First-principles data

* SrPtGa3 [I4mm]: HSE06 formation energy -0.73 eV/atom
* Cd4Hg2S3TeSe2 [Cm], (001) biaxial strain, ε_∥ = -3.6%, ε_⊥ = 0: GGA-PBEsol (remark: without LO-TO splitting) highest zone-center phonon frequency 317 cm-1
* AgAlSiS4 [I-4]: LDA volume 20.5 Å³/atom
* ordered Cd0.5Zn0.5SnAs2 [I-4]: MACE-MPA-0 (machine-learned potential) shear modulus (Hill average) 18.96 GPa, Young's modulus (Hill average) 50.93 GPa, elastic constant C11 70.56 GPa, elastic constant C12 46.43 GPa, elastic constant C13 45.94 GPa, elastic constant C33 69.05 GPa
* Mg2LiInSe4 [Cm]: r²SCAN (remark: doubtful) hole mass (harmonic mean over directions) 0.730 m_e
* ScMo5 [Cmmm]: GGA-PBEsol density of states within about 0.2 eV of the Fermi level 0.592 states/eV per atom, shear modulus (Hill average) 98.79 GPa, Young's modulus (Hill average) 257.8 GPa, Drude plasma energy (mean over directions) 5.863 eV, resistivity times mean free path, ρλ (mean over directions) 9.309 10⁻¹⁶ Ω m², Poisson's ratio (Hill average) 0.304
* ordered Cs0.5Rb0.5LiTe [P4mm]: HSE06 calculated band gap 2.99 eV
* TaCu2In [Fm-3m]: MACE-MPA-0 (machine-learned potential) volume 15.3 Å³/atom